DFT results

| Crystal | Space group | Case | Functional | Remark | Result |
|---|---|---|---|---|---|
| CCCC_ad → 2 C2_ad on Ir(211) | - | - | rev-vdW-DF2 | this method missed its lab check | transition-state energy relative to the adsorbed reactant 0.73 eV |
| gaseous RhF(NH2)⁻ | - | anion of: amidofluororhodium | ωB97M-V//ωB97X-D3(BJ) | - | 2S+1 (ground state) 3 |
| Cl adatom on Si-terminated tetragonal MoSi2(112) at an initial F coverage of 9.7 nm⁻² | - | surface cell area 1.24 nm² | optB88-vdW//rev-vdW-DF2 | the same calculation in rev-vdW-DF2 missed its lab check on clean surfaces; the surface itself rearranges; the layer rearranges into a higher form than its reference, and a lower one may exist; may include a further rebuilding of the surface | adsorption energy (negative values indicate binding) -3.00 eV; weakening of adsorption relative to the clean surface (positive if weaker) 0.76 eV |
| reaction Ti(N(CH3)2)* → Ti(CH3NCH2)* + H* on Si/Ti-terminated Ti5Si3(0001) | - | - | RPBE//rev-vdW-DF2 | the program warned about an electronic state; its magnetic state may differ from rev-vdW-DF2's | transition-state energy relative to the adsorbed reactant 0.10 eV |
| amorphous In-Zn oxide (In:Zn = 1:3) | - | O atom (bonded to 2 In and 2 Zn; 3.15 Å from the defect) at interstitial H (charge +1; as a hydroxyl; nearest metals Zn at 2.3 Å, In at 2.7 Å, Zn at 2.7 Å, Zn at 2.8 Å and In at 2.8 Å) | HSE06 on r2SCAN geometries | such values missed their lab check; a learned potential made the glass | ¹⁷O quadrupolar coupling constant C_Q 3.84 MHz |
| p(2×1)-O/Mo(110) (0.5 ML, threefold hollow) | - | Cl atom (bonded to 3 Mo of the surface) of reacted MoOCl4 (split into Cl3MoO (on Mo and O) and Cl (on Mo)), surface coverage 0.89 nm⁻² | RPBE ΔSCF on r2SCAN+rVV10 geometries | its lab check passed, but had no case like this; other products may be lower | chlorine 2p3/2 electron binding energy below the Fermi level after calibration against a single experimental peak 198.94 eV |
| amorphous Si2N2O (1.7 NH2/nm², 3.4 OH/nm², 3.4 NH/nm²) | - | reaction N-H* + PH2(tBu) → N-PH2* + isobutane (PH2(tBu) = (tert-butyl)phosphine), at a gas pressure of 10 Pa, in a 1.18 nm² simulation cell | transition-state theory on r2SCAN+rVV10 | this method missed its lab check on sticking probabilities; its edge-sharing tetrahedra may be unusually reactive; one patch of a glass that a learned potential made; the slab has a lower form; with estimated vibrations | log10 of the net turnover frequency in s⁻¹ at 150 °C, neglecting competing reactions -32.2; log10 of the net turnover frequency in s⁻¹ at 250 °C, neglecting competing reactions -26.2; log10 of the net turnover frequency in s⁻¹ at 350 °C, neglecting competing reactions -22.0; log10 of the net turnover frequency in s⁻¹ at 450 °C, neglecting competing reactions -19.0 |
| rhombohedral TiBaO3 | R3m, #160 | argon in an interstitial position (Ar_i) | HSE06 | the carriers may be the host's own; a lower state may be missing; the guest may have taken a host atom's site; the host's gap is unsure; this method missed its lab check | trap level Et − Ev (0/+2) 2.52 eV; trap depth Ec − Et (0/+2) 1.77 eV |
| wurtzite CoO(0001) with 5.7 bridging OH per nm² (a model of cobalt's native oxide) | - | H2 adsorbed on a full inhibitor layer of aniline (bound by aniline + OH* → C6H6N* + H2O; 3.6 per nm²), 1.40 nm² cell, gas at 10 Pa | transition-state theory on HSE06-D3(BJ)//r2SCAN+rVV10 | r2SCAN+rVV10 missed its lab check on layers' densities and losses; includes a rearrangement of the surface; the reference surface relaxed to a lower form | log10 of the fractional coverage of physisorbed or chemisorbed intact molecules in equilibrium with the gas at 250 °C, not counting reactions -8.1 |
| gaseous GaMe(OSiMe3) | - | name: methyl(trimethylsiloxo)gallium | ωB97X-D3(BJ) | - | Ga(center)–C(ligand) distance 1.995 Å; Ga-O internuclear distance 1.796 Å; C–Ga–O valence angle 113 deg |
| wurtzite ZnO (0001) slab model (space group P63mc, 4 cation layers, no substrate) | - | (2×2) surface cell, OH⁻ on the positive face and H⁺ on the negative face, 2 of each added per 36 Å² | r2SCAN+rVV10 | not checked against measurements; sensitive to the arrangement of H; the k-mesh can miss a band edge | electron affinity from the bulk CBM at the positive polar surface 3.03 eV; depth of the bulk conduction band minimum below the vacuum level of the negative polar face 3.76 eV |
| In2O3 in the amorphous state | - | O atom (bonded to 3 In; 3.03 Å from the defect) at an O vacancy holding one H (charge +1; as H on metal; the missing O was bonded to 3 In; nearest metals In at 1.9 Å, In at 2.0 Å, In at 2.9 Å, In at 3.6 Å and In at 3.7 Å) | r2SCAN | not checked against measurements; a learned potential made the glass; without the cell's charged background, about 0.2 eV higher per unit of positive charge; with the core hole its sign may differ | initial-state O 1s core-level binding energy shift relative to the O average in the defect-free film -0.41 eV; O 1s binding energy shift in the initial-state approximation, relative to the same atom without the defect 0.15 eV |
| 4H-SiC | - | rhodium on the silicon site (Rh_Si), at the h site of Si, total magnetic moment 0 μ_B for q = +1 and 1 μ_B for q = 0 | DD-r2SCAN + one-dimensional multiphonon theory with HSE06 coupling | from an extrapolated curve; other routes probably dominate; such values missed their lab check badly, and real capture can be far faster | direct multiphonon electron capture cross-section at 300 K, charge state +1 1.2e-21 cm² |
| InGaZnO4 in the amorphous state | - | Zn atom (bonded to 4 O; 3.92 Å from the defect) at an O vacancy holding one H (charge +1; as H on metal; the missing O was bonded to 1 In, 1 Ga and 2 Zn; nearest metals Ga at 2.0 Å, Zn at 2.2 Å, Zn at 2.4 Å, In at 3.0 Å and Ga at 3.1 Å) | r2SCAN | such values missed their lab check; a learned potential made the glass | ⁶⁷Zn NQCC (C_Q) 27.8 MHz; quadrupolar asymmetry 0.20 |
| beta-Si3N4 | P63/m | P on Si's site, charge -2, spin 1/2, about C1 symmetry, nucleus: Si with 4 N at 1.72 to 1.75 Å, 2.89 Å from the atom with the most spin, mean of 2 alike | PBEsol on HSE06 geometries | this charge is never the stable one | spin density integrated over the atom's Voronoi cell 0.014 electrons |
| reaction GeCl3(NH2)(g) + e⁻ → GeCl2(NH2)⁺(g) + Cl(g) + 2e⁻ | - | - | B2GP-PLYP-D3(BJ)//ωB97X-D3(BJ) | not checked against measurements | thermochemical threshold Eth(0 K) 11.47 eV |